{"formula": "Ir₂RhMg₃Y₂La", "sg": "Amm2", "xc": "DFT-r2SCAN", "reflectance (450 nm) [%]": 55, "reflectance (550 nm) [%]": 54, "reflectance (633 nm) [%]": 53, "reflectance (650 nm) [%]": 54}
{"formula": "Al₂Pt₅Sr", "sg": "Immm", "xc": "DFT-r2SCAN", "reflectance (450 nm) [%]": 60, "reflectance (550 nm) [%]": 56, "reflectance (633 nm) [%]": 56, "reflectance (650 nm) [%]": 56}
{"formula": "Ti₂SbN", "sg": "P6₃/mmc", "xc": "DFT-r2SCAN", "reflectance (450 nm) [%]": 57, "reflectance (550 nm) [%]": 50, "reflectance (633 nm) [%]": 57, "reflectance (650 nm) [%]": 58}
{"formula": "Ti2PtAuAl2", "sg": "P-6m2", "xc": "DFT-r2SCAN", "reflectance (450 nm) [%]": 46, "reflectance (550 nm) [%]": 52, "reflectance (633 nm) [%]": 54, "reflectance (650 nm) [%]": 54}
{"formula": "Ag4SnSb", "sg": "P4mm", "xc": "DFT-r2SCAN", "reflectance (450 nm) [%]": 66, "reflectance (550 nm) [%]": 62, "reflectance (633 nm) [%]": 57, "reflectance (650 nm) [%]": 60}
{"formula": "Ga₄Pd₈Y", "sg": "I4/mmm", "xc": "DFT-r2SCAN", "reflectance (450 nm) [%]": 55, "reflectance (550 nm) [%]": 55, "reflectance (633 nm) [%]": 58, "reflectance (650 nm) [%]": 58}
{"formula": "Pd₂SrP₄", "sg": "Fddd", "xc": "DFT-r2SCAN", "reflectance (450 nm) [%]": 37, "reflectance (550 nm) [%]": 41, "reflectance (633 nm) [%]": 38, "reflectance (650 nm) [%]": 38}
{"formula": "In₂Sc₆C", "sg": "Fm3̄m", "xc": "DFT-r2SCAN", "reflectance (450 nm) [%]": 42, "reflectance (550 nm) [%]": 43, "reflectance (633 nm) [%]": 53, "reflectance (650 nm) [%]": 54}
{"formula": "Ta3Mo2Ir", "sg": "Cmmm", "xc": "DFT-r2SCAN", "reflectance (450 nm) [%]": 58, "reflectance (550 nm) [%]": 64, "reflectance (633 nm) [%]": 62, "reflectance (650 nm) [%]": 62}
{"formula": "Sr3Al8", "sg": "Immm", "xc": "DFT-r2SCAN", "reflectance (450 nm) [%]": 57, "reflectance (550 nm) [%]": 57, "reflectance (633 nm) [%]": 54, "reflectance (650 nm) [%]": 54}
{"formula": "AuBaSb₃", "sg": "P2₁/m", "xc": "r²SCAN+rVV10", "reflectance (450 nm) [%]": 54, "reflectance (550 nm) [%]": 53, "reflectance (633 nm) [%]": 55, "reflectance (650 nm) [%]": 56}
{"formula": "CuLaSrSi₃", "sg": "Fmmm", "xc": "DFT-r2SCAN", "reflectance (450 nm) [%]": 41, "reflectance (550 nm) [%]": 44, "reflectance (633 nm) [%]": 43, "reflectance (650 nm) [%]": 43}